Simulation summary

Formula	Space group	Case	Theory	Remark	Result
NbMo3	Immm	-	BLYP	-	DOS near EF (about ±0.4 eV) 0.568 states/eV per atom
TiHf3S5Se3	-	neutral Se vacancy (V_Se) (site 1 of 3) in a sheet, 36 atoms per supercell, pure elements as reference	r2SCAN	doubtful	energy of formation 2.19 eV